With GW (G0W0@PBE), we obtain for InAlO3 (R3c) a calculated band gap of 4.11 eV. With rigid-ion Morse (force field), we obtain for ZnCu₂SiO₄ (No. 164) a volume of 10.8 Å^3/atom. Calculations on IrTe2 (P-3m1) (+1.5% biaxial strain in the (11-20) plane, other dimensions held) with rev-vdW-DF2 yield a density of states within about 0.2 eV of the Fermi energy of 0.685 states/eV per atom, a Fermi-surface average of v_F of 4.695 10⁵ m/s, a strain-induced change in total energy of 4.156 meV per atom and a mean biaxial stress (tension positive) of 1.619 GPa. With LDA, we obtain for CdNb (No. 51) a density of states within about 0.2 eV of the Fermi energy of 0.803 states/eV per atom and a Fermi-surface average of v_F of 3.735 10⁵ m/s. With LAK, we obtain for wurtzite indium mononitride (biaxial ε_∥ = -2.25%, (0001) plane) a strain-induced change in total energy of 15.32 meV per atom and a mean biaxial stress (tension positive) of -6.557 GPa. With PET-OMat-S (machine-learned potential), we obtain for MgZnPI (P3m1) (+1.6% biaxial strain in the (0001) plane) (remark: without LO-TO splitting) a maximum zone-center phonon frequency (no LO-TO splitting) of 346 cm-1. Calculations on CdNi₄Ce (No. 216) (uniaxial [001] strain of +1.5%, laterally clamped) with PET-OMat-S (machine-learned potential) (remark: without LO-TO splitting) yield a maximum zone-center phonon frequency (no LO-TO splitting) of 278 cm-1. With CHGNet 0.3.0 (machine-learned potential), we obtain for ordered Ga₀.₅Al₀.₅As₀.₅Sb₀.₅ (No. 156) (at 1.5 gigapascals) (remark: without LO-TO splitting) a maximum zone-center phonon frequency (no LO-TO splitting) of 229 cm-1. Calculations on LiAgCO3 (P21/c) (P21 order with 83% unlike pairs) with GGA-PBEsol yield an E_form of -1.35 eV atom⁻¹. With HSEsol, we obtain for ordered Hf₀.₅Zr₀.₅O₂ (No. 7) a calculated direct band gap of 5.368 eV. Calculations on LiPSe₂ (No. 8) with GGA-PBE yield a m_e* of 0.06 mₑ. With GGA-PBE, we obtain for cubic lead(II) zirconate (No. 221) (remark: doubtful) a softest optical mode frequency at q = 0 (negative if unstable) of -126.3 cm-1. With Stillinger-Weber (force field), we obtain for ordered ZnS₀.₈₇₅Se₀.₁₂₅ (No. 156) (at 20 gigapascals) a volume of 17.9 Å^3/atom. Calculations on ordered Mg₀.₂Zn₀.₈O (No. 82) (biaxial ε_∥ = +2%, (001) plane) with MACE-MPA-0 (machine-learned potential) yield a strain-induced change in total energy of 3.003 meV per atom and a mean biaxial stress (tension positive) of 1.865 GPa. Calculations on NiPt₂Co (No. 65) (biaxial ε_∥ = -1%, (010) plane) with GGA-PBEsol yield a density of states within about 0.2 eV of the Fermi energy of 1.201 states/eV per atom, a Fermi-surface average of v_F of 3.137 10⁵ m/s, a spin polarisation of the electronic states near the Fermi level of -61.27 %, a maximum site-projected spin moment of 1.949 μ_B, a strain-induced change in total energy of 3.415 meV per atom and a mean biaxial stress (tension positive) of -3.795 GPa. With GGA-PBE, we obtain for ordered Ga₀.₅Al₀.₅Sb₀.₂₅As₀.₇₅ (No. 8) an average distance from the Sb site to its 4 nearest neighbors of 2.638 angstrom.